First-principles data

r2SCAN predicts that alpha-quartz O2Si has an energy relative to the I41/amd phase of -36.24 meV atom⁻¹.
PET-OMat-S (machine-learned potential) predicts that AuAg (space group Pm-3m) has an energy relative to the I41/amd phase of 32.09 meV atom⁻¹.